Calculated properties

formula; space group; system; theory; remark; result
MgAl2O4 spinel; Fd-3m; W on Mg's site; DD-RSH-CAM; -; "nearest-neighbour W–O distance, charge state +4 1.75 Å; off-center displacement of W (charge state +4) 0.00 Å; nearest-neighbour W–O distance, charge state +3 1.83 Å; off-center displacement of W (charge state +3) 0.01 Å; nearest-neighbour W–O distance, charge state +2 1.91 Å; off-center displacement of W (charge state +2) 0.01 Å"
alpha-niobium dioxide; -; W interstitial defect; hybrid DFT (HSE06); this charge state isn't settled; "nearest-neighbour W–O distance, charge state +4 2.09 Å; nearest-neighbour W–O distance, charge state +2 2.09 Å; nearest-neighbour W–O distance, charge state 0 2.09 Å"
cubic lanthana; -; W-for-La substitution, 24d Wyckoff site with 6 oxygen neighbors, average site–O distance 2.45 Å; hybrid DFT (HSE06); -; "nearest-neighbour W–O distance, charge state 0 1.89 Å; off-center displacement of W (charge state 0) 0.83 Å; nearest-neighbour W–O distance, charge state -1 1.95 Å; off-center displacement of W (charge state -1) 0.93 Å; nearest-neighbour W–O distance, charge state -2 1.96 Å; off-center displacement of W (charge state -2) 0.94 Å"